Calculated properties

The reaction Si-CH3 + HCl → Si-Cl + CH4 of one molecule with one Si-CH3 bond in OSG network (SiCOH) of composition Si27C18O45H54 with 1.5 silicon atoms per CH3 group (at one 1.84 Å bond picked for a low transition state, with the attacked Si bonded to 3 O and 1 C, and the leaving C to 3 H and 1 Si at angles of 109°, 112° and 112° to the bond, in the product) was studied in r2SCAN+rVV10 (remark: the glass is a bond-switching model), where its Bader charge of the attacked Si equals 3.20 e and its Bader charge of the molecule's Cl equals -0.77 e.
The reaction Si-CH3 + NH3 → Si-NH2 + CH4 of one molecule with one Si-CH3 bond in a-SiCN:H with 39 at.% H (modeled as Si36N22C28H54) (at one 1.87 Å bond picked for a low transition state, with the attacked Si bonded to 2 N and 2 C, and the leaving C to 3 H and 1 Si at angles of 109°, 110° and 114° to the bond, with the molecule beside it, before it reacts) was studied in r2SCAN+rVV10 (remark: the glass is a bond-switching model), where its Bader charge of the attacked Si equals 2.91 e, its Bader charge of the leaving C equals -0.71 e, its Bader charge of the molecule's N equals -1.23 e and its Bader charge of the transferred H equals 0.37 e.
Within r2SCAN+rVV10, the reaction Si-O + HF → Si-F + H-O of one molecule with one Si-O bond in vitreous Si2N2O (at one 1.63 Å bond picked for a low transition state, with the attacked Si bonded to 3 O and 1 N, and the leaving O to 2 Si at an angle of 122° to the bond, with the molecule beside it, before it reacts) (remark: a learned potential made the glass) is found to have a Bader charge of the attacked Si of 3.19 e, a Bader charge of the leaving O of -1.62 e, a Bader charge of the molecule's F of -0.80 e and a Bader charge of the transferred H of 0.76 e.